Task: estimate the r2SCAN+rVV10 result for Ga$_{3}$B$_{3}$N$_{5}$As (P3m1).
Answer: volume per atom 10 Å^3/atom

Task: estimate the PBEsol result for InAlP2 (P-4m2) (+2% uniaxial strain along [001]).
Answer: a-axis lattice constant 3.981 Å, c-axis length 5.775 Å, volumetric mass density 3.698 g/cm³, mean NN distance 2.426 Å, shortest bond length from P to its first coordination sphere 2.390 Å and largest P–ligand distance in the first coordination shell 2.531 Å

Q: What does GFN1-xTB (tight binding) give for GaAl$_{2}$P$_{3}$ (Cm) (ε_[001] = +3%, uniaxial)?
A: The volume per atom is 22 Å^3/atom.

Q: What does HSE06 give for Hf$_{3}$ZrO$_{8}$ (P-4m2)?
A: The calculated VBM–CBM gap is 6.1 eV.